Calculated properties

AuPd6Ti2 (space group C2/m, monoclinic)
functional: r2SCAN meta-GGA
interband ε2 (3 eV): 24
interband ε2 (5 eV): 5.6

AlNi8Si2 (space group Immm, orthorhombic)
functional: r2SCAN meta-GGA
interband ε2 (3 eV): 8.1
interband ε2 (5 eV): 7.4